Calculated properties

1. the gas-phase reaction Ti(C5Me5)(OMe)3 → Ti(C5Me5)(OMe)2 + OMe: PBE0-D3(BJ) Ti-O bond length to the leaving ligand in the reactant 1.844 angstrom, summed Wiberg-Mayer bond order to the departing ligand 0.87, reciprocal of the compliance constant of the bond that breaks 297 N/m, Bader fragment charge of the leaving ligand before dissociation -0.60 e, electronic bond dissociation energy without fragment relaxation 410 kJ/mol
2. gaseous CoCl2(py), name: dichloro(pyridine)cobalt: ωB97M-V//ωB97X-D3(BJ) (remark: an electronic state is unsure) Co 3d character of the vertically ionized orbital 92 %, Cl 3p character of the vertically ionized orbital 6 %, r.m.s. radius of the orbital that loses an electron on vertical ionisation 1.0 angstrom
3. c-BAs, interstitial Cr atom (Crᵢ), electrically neutral, 1x10^20 defects/cc: r²SCAN + T-matrix and Boltzmann transport (remark: this method missed its lab check) reduction in lattice thermal conductivity at room temperature 92 %, increase in inverse thermal conductivity at room temperature 7.9 m K/kW
4. c-In₂O₃, substitutional Nb on the In site (Nb_{In}), C2 site of the In sublattice, net charge +2, 1x10^20 defects per cm^3, ignoring scattering by free electrons and holes: HSE06 (partly with r²SCAN force constants) + T-matrix and Boltzmann transport (remark: the same calculation in r2SCAN missed its lab check on dopants that give free carriers; the defect's scattering is probably a little low) reduction in lattice thermal conductivity at room temperature 8.3 %, increase in inverse thermal conductivity at room temperature 7.1 m K/kW